IrRh2Zn in I-4m2 | SevenNet-0 (machine-learned potential) | elastic constant C44 76.63 GPa | Poisson's ratio (Hill average) 0.404 | longitudinal speed of sound in a polycrystal 4.648 km/s | transverse speed of sound in a polycrystal 1.863 km/s | elastic Debye temperature 259.5 K
Ni2RhTa in P4/mmm | SevenNet-l3i5 (machine-learned potential) | elastic constant C44 85.88 GPa | Poisson's ratio (Hill average) 0.374 | longitudinal speed of sound in a polycrystal 5.118 km/s | transverse speed of sound in a polycrystal 2.297 km/s | elastic Debye temperature 324.8 K
Ti2HfC2N in P3m1 | MACE-MPA-0 (machine-learned potential) | elastic constant C44 192.1 GPa | Poisson's ratio (Hill average) 0.212 | longitudinal speed of sound in a polycrystal 7.987 km/s | transverse speed of sound in a polycrystal 4.830 km/s | elastic Debye temperature 719.3 K
AgLaCs2I6 in P-3m1 | GGA-PBEsol | elastic constant C44 -0.51 GPa
CaHgSe2 in R-3m | AM05 (remark: doubtful: the cell is unstable against strain in DFT) | elastic constant C44 17.58 GPa | Poisson's ratio (Hill average) 0.347 | longitudinal speed of sound in a polycrystal 3.641 km/s | transverse speed of sound in a polycrystal 1.761 km/s | elastic Debye temperature 202.6 K
BaFeCoP2 in I-4m2 | MACE-MPA-0 (machine-learned potential) | elastic constant C44 49.93 GPa | Poisson's ratio (Hill average) 0.280 | longitudinal speed of sound in a polycrystal 5.277 km/s | transverse speed of sound in a polycrystal 2.919 km/s | elastic Debye temperature 369.0 K
Ni5Fe4 in I4/mmm | EAM (force field) | elastic constant C44 107.9 GPa | Poisson's ratio (Hill average) 0.324 | longitudinal speed of sound in a polycrystal 5.101 km/s | transverse speed of sound in a polycrystal 2.604 km/s | elastic Debye temperature 387.7 K
MoCoF6 in R-3 | PET-OMat-S (machine-learned potential) (remark: not the ground state) | elastic constant C44 34.06 GPa | Poisson's ratio (Hill average) 0.169 | longitudinal speed of sound in a polycrystal 3.786 km/s | transverse speed of sound in a polycrystal 2.389 km/s | elastic Debye temperature 321.2 K